- interfacial S_Ge or S_Si defect in the Si0.75Ge0.25/Si(110) heterostructure, at a coverage of 1.19 × 10¹⁴ atoms cm⁻²: DFT-HSE06 (remark: the alloy is an ordered stand-in) energy relative to the main interface site (in place of Si, in the interior of Si) 0.10 eV, energy relative to the main interface site (in place of Ge, in the first atomic layer of Si0.75Ge0.25) 0.00 eV, energy relative to the main interface site (in place of Ge, in the second atomic layer of Si0.75Ge0.25) 0.00 eV, energy relative to the main interface site (in place of Ge, in the interior of Si0.75Ge0.25) -0.03 eV
- O on an interstitial site at the C54-TiSi2(311)/Si(111) interface, at a coverage of 1.3 × 10¹⁴ atoms cm⁻²: DFT-HSE06 (remark: the contact is strongly strained; an idealized interface; the same calculation in r2SCAN failed its lab check) energy relative to the main interface site (as an interstitial, in the interior of Si) 0.66 eV, energy relative to the main interface site (as an interstitial, in the interface) 0.00 eV, energy relative to the main interface site (as an interstitial, in the interior of C54-TiSi2) 1.93 eV
- Ge/Si(110) heterojunction with P on an interfacial Ge or Si site, at a coverage of 1.59 × 10¹⁴ atoms cm⁻²: DFT-r2SCAN energy relative to the main interface site (in place of Si, in the interior of Si) -0.03 eV, energy relative to the main interface site (in place of Si, in the fifth atomic layer of Si) -0.02 eV, energy relative to the main interface site (in place of Si, in the third atomic layer of Si) 0.00 eV, energy relative to the main interface site (in place of Si, in the second atomic layer of Si) 0.00 eV, energy relative to the main interface site (in place of Si, in the first atomic layer of Si) 0.05 eV, energy relative to the main interface site (in place of Ge, in the first atomic layer of Ge) 0.09 eV
- Si in place of Ge at the interface of TiGe2(010) on Ge(001), 1.24×10¹⁴ per cm²: DFT-HSE06 (remark: the contact is strongly strained; an idealized interface; the same calculation in r2SCAN failed its lab check) energy relative to the main interface site (in place of Ge, in the interior of Ge) 0.10 eV, energy relative to the main interface site (in place of Ge, in the third atomic layer of Ge) 0.05 eV, energy relative to the main interface site (in place of Ge, in the second atomic layer of TiGe2) 0.00 eV, energy relative to the main interface site (in place of Ge, in the interior of TiGe2) 0.04 eV